First-principles data

Crystal; System; Functional; Remark; Transition level above valence band of ZnO (+2/+1) [eV]; Transition level above valence band of ZnO (+1/0) [eV]
near-interface oxygen vacancy in the a-Al2O3/ZnO(11-20) stack; ZnO side of interface 2, depth 3.9 Å, 4 Zn first neighbours; r²SCAN; "one site in one model; a metastable level in HSE06; the same calculation in HSE06 missed its lab check"; 0.95; 0.43